Simulation summary

amorphous In-Ga-Zn oxide (In:Ga:Zn = 4:2:3), Zn atom (bonded to 4 O; 2.37 Å from the defect) at interstitial H (charge -1; as a hydroxyl; nearest metals Zn at 2.4 Å, Zn at 2.6 Å, Ga at 2.7 Å, In at 2.8 Å and In at 2.8 Å) | HSE06 on r2SCAN geometries (remark: such values missed their lab check; a learned potential made the glass; metals trap two of the electrons, and in HSE06 such forms are almost never as stable as charge +1) | nuclear quadrupole coupling constant C_Q of ⁶⁷Zn: 26.2 MHz
a-In-Zn-O (cation ratio In:Zn = 1:3), Zn atom (bonded to 4 O; 3.96 Å from the defect) at an O vacancy holding one H (charge -1; as H on metal; the missing O was bonded to 1 In and 3 Zn; nearest metals Zn at 1.5 Å, Zn at 1.8 Å, In at 2.0 Å, Zn at 2.5 Å and Zn at 3.1 Å) | LAK on r2SCAN geometries (remark: such values missed their lab check; a learned potential made the glass; it may ionize in a larger cell; metals trap two of the electrons, and in HSE06 such forms are almost never as stable as charge +1; the sign means little, as η is near 1) | nuclear quadrupole coupling constant C_Q of ⁶⁷Zn: 12.5 MHz
amorphous InGaZnO4, Zn atom (bonded to 4 O; 3.81 Å from the defect) at an O vacancy (charge 0; the missing O was bonded to 3 In; nearest metals In at 1.7 Å, In at 1.8 Å, In at 2.1 Å, Zn at 3.1 Å and In at 3.2 Å) | r2SCAN (remark: such values missed their lab check; a learned potential made the glass) | nuclear quadrupole coupling constant C_Q of ⁶⁷Zn: 22.1 MHz | quadrupole asymmetry parameter η: 0.70
a-In-Zn-O (cation ratio In:Zn = 1:2), Zn atom (bonded to 4 O at 1.97 to 2.07 Å), non-defective cell, melt-quench realization 1 | r2SCAN (remark: such values missed their lab check; a learned potential made the glass) | nuclear quadrupole coupling constant C_Q of ⁶⁷Zn: -17.0 MHz | quadrupole asymmetry parameter η: 0.35